Calculated properties

CuI (copper iodide) [P3m1] / PBE+D3(BJ)+SOC / harmonic mean of the directional hole effective masses: 0.501 m_e; vs experiment: CuI (F-43m): hole mass = 1.4 m_e (from emission band temperature shift, exciton-electron collision emission)